## La3Rh9SiB5 [P-62m], spin-orbit: if heavy
anisotropic Eliashberg theory in r²SCAN results
anisotropic Eliashberg Tc with the r2SCAN functional (incl. SOC correction, if any): 4.4 K

## Sc4GeS3 [R-3m], spin-orbit: if heavy
anisotropic Eliashberg theory in r²SCAN results
anisotropic Eliashberg Tc with the r2SCAN functional (incl. SOC correction, if any): 2.3 K

## Nb5As4 [I4/m]
anisotropic Eliashberg theory in r²SCAN results
anisotropic Eliashberg Tc with the r2SCAN functional (incl. SOC correction, if any): 0.0 K

## YSc2ZrTiN5 [R3m], spin-orbit: if heavy
anisotropic Eliashberg theory in r²SCAN results
anisotropic Eliashberg Tc with the r2SCAN functional (incl. SOC correction, if any): 2.6 K

## Li-Be compound LiBe [Fd-3m], spin-orbit: if heavy
anisotropic Eliashberg theory in r²SCAN results
anisotropic Eliashberg Tc with the r2SCAN functional (incl. SOC correction, if any): 4.3 K

## zeta-Ti4N3
anisotropic Eliashberg theory in r²SCAN results
anisotropic Eliashberg Tc with the r2SCAN functional (incl. SOC correction, if any): 2.9 K

## Zr4NbN2 (zirconium niobium nitride) [I4/mmm], spin-orbit: if heavy
anisotropic Eliashberg theory in r²SCAN results
anisotropic Eliashberg Tc with the r2SCAN functional (incl. SOC correction, if any): 11.8 K

## Ti6NbCN6 [R3m], spin-orbit: if heavy
anisotropic Eliashberg theory in r²SCAN results
anisotropic Eliashberg Tc with the r2SCAN functional (incl. SOC correction, if any): 15.5 K

## La5Pd4S (lanthanum palladium sulfide) [Immm], spin-orbit: if heavy
anisotropic Eliashberg theory in r²SCAN results
anisotropic Eliashberg Tc with the r2SCAN functional (incl. SOC correction, if any): 1.5 K

## Li-Al compound LiAl7 [Fm-3m], spin-orbit: if heavy
anisotropic Eliashberg theory in r²SCAN results
anisotropic Eliashberg Tc with the r2SCAN functional (incl. SOC correction, if any): 0.6 K

## Zr2Mo2C3 (zirconium molybdenum carbide) [C2/m], spin-orbit: if heavy
anisotropic Eliashberg theory in r²SCAN results
anisotropic Eliashberg Tc with the r2SCAN functional (incl. SOC correction, if any): 2.0 K

## Zr-Mo-Tc compound Zr4MoTc7 [P-3m1], spin-orbit: if heavy
anisotropic Eliashberg theory in r²SCAN results
anisotropic Eliashberg Tc with the r2SCAN functional (incl. SOC correction, if any): 15.0 K

## Ba-Zn-Ga compound Ba3Zn2Ga4 [Cmmm], spin-orbit: if heavy
anisotropic Eliashberg theory in r²SCAN results
anisotropic Eliashberg Tc with the r2SCAN functional (incl. SOC correction, if any): 2.3 K

## Pd-Ga compound PdGa2 [Fm-3m], spin-orbit: if heavy
anisotropic Eliashberg theory in r²SCAN results
anisotropic Eliashberg Tc with the r2SCAN functional (incl. SOC correction, if any): 3.4 K

## Zr5Ti3Tc [R3], spin-orbit: if heavy
anisotropic Eliashberg theory in r²SCAN results
anisotropic Eliashberg Tc with the r2SCAN functional (incl. SOC correction, if any): 8.0 K

## Pd4Cu2AgH3 (palladium copper silver hydride) [I4mm]
anisotropic Eliashberg theory in r²SCAN results
anisotropic Eliashberg Tc with the r2SCAN functional (incl. SOC correction, if any): 13.2 K